* ordered GaAs0.5Sb0.5 [Aem2]: MACE-MPA-0 (machine-learned potential) ΔHf -0.23 eV per atom
* KBa2O6I [R-3]: vdW-DF-cx effective mass of electrons 0.58 m₀
* In6CN2 [C2/m]: MACE-MPA-0 (machine-learned potential) frequency of the lowest Γ-point optical mode (negative values denote imaginary frequencies) 60.03 1/cm
* Sn3P4 [P-43m], +1.6% biaxial strain in the (111) plane, other dimensions held: HSE06 mean nearest-neighbor separation 2.544 Å, shortest Sn–neighbor distance in the first coordination shell 2.541 Å, distance from tin to the furthest atom in its first coordination sphere 2.558 Å
* cadmium thioindate (CdIn2S4) [R-3m]: HLE16 effective mass of electrons 0.41 m₀ [measured: CdIn2S4 (Fd-3m): electron mass = 0.18 m_e]
* CrFe5Ni [R3m]: MACE-MPA-0 (machine-learned potential) ΔHf 0.11 eV per atom
* InGa2AuP4 [P-42m]: r2SCAN DOS near EF (about ±0.2 eV) 0.409 states/eV per atom
* HfSi [P63/mmc]: MS-PBEl DOS near EF (about ±0.2 eV) 0.167 states/eV per atom, average Fermi velocity 4.596 10⁵ m/s, relative energy vs. the Pnma polymorph 718.7 meV/atom
* 1T-niobium(IV) selenide, +2.4% axial strain in the [1-100] direction: optB88-vdW DOS near EF (about ±0.2 eV) 0.654 states/eV per atom, average Fermi velocity 4.141 10⁵ m/s
* Ga3BN3Sb [Cm], 9 GPa: r2SCAN DOS near EF (about ±0.2 eV) 0.202 states/eV per atom
* V2Ni2Au [P4/mbm]: SevenNet-l3i5 (machine-learned potential) incompressibility 175 GPa
* Fe3Sn2 [R-3m], +1% axial strain in the [0001] direction: PET-OMat-S (machine-learned potential) mean atomic volume 16.4 Å^3/atom